| compound | space group | functional | remark | energy to give off O2 [eV per molecule] |
|---|---|---|---|---|
| monoclinic Li4Bi2WO10 | Pc, No. 7 | r²SCAN+U | the crystal is unstable | -2.01 |